formula  space group  system  method  remark  γ_surf [J m⁻²]
trigonal OsRuReB6(01-12) slab  P-3m1  -  r2SCAN  -  3.0
tetragonal AlZn10La(310) slab  I4_1/amd  -  r2SCAN  -  1.1
tetragonal ZnLiPSe4(101) slab  I-4  -  r2SCAN+rVV10  -  0.4
tetragonal Al3Ir5(103) slab  P4/mmm  -  r2SCAN  -  2.1
tetragonal Os5Zr4Sc(210) slab  P4/m  -  r2SCAN  -  2.8
BeAl2GeN4  I-42m  (111) surface  r2SCAN  may be polar  3.0
monoclinic TiZrO4(010) slab  P2/c  -  r2SCAN+rVV10  -  1.0
tetragonal GaInZnCo(112) slab  P4_2nm  spin-paired calculation  r2SCAN  -  1.3
LiCuSb  P-6m2  (10-13) surface  r2SCAN  -  0.6
hexagonal Cu4Se3S(10-12) slab  P6_3/mmc  -  r2SCAN+rVV10  -  0.7
rhombohedral BiLa9P6S2(2-1-16) slab  R-3  -  r2SCAN  -  0.6
tetragonal K8CsBr(101) slab  I4/mmm  -  r2SCAN+rVV10  -  0.2
monoclinic HgPt5Ba2(001) slab  P2/m  -  r2SCAN  -  0.7
hexagonal Hf2B2C(20-23) slab  P6_3/mmc  -  r2SCAN  -  3.0
spinel Rh2MgO4(311) slab  -  -  r2SCAN  -  1.9
orthorhombic SnLi3Ge2(100) slab  Cmmm  -  r2SCAN+rVV10  -  0.7